{"compound": "WNiSi₂", "space_group": "P4/mmm, tetragonal", "method": "PBEsol", "formation energy [eV/atom]": -0.21}
{"compound": "MgHfSi₂O₇", "space_group": "C2, monoclinic", "method": "r2SCAN+D3(BJ)", "formation energy [eV/atom]": -3.28}